Calculated properties

CO₂ [Fm-3m, #225] by RPA@r2SCAN => energy relative to the Pbcn phase 3780 meV atom⁻¹
CSe₂ [Cmce, #64] by MS0 (remark: doubtful: it includes the strain energy of another functional's geometry) => energy relative to the Pbcn phase -7.49 meV atom⁻¹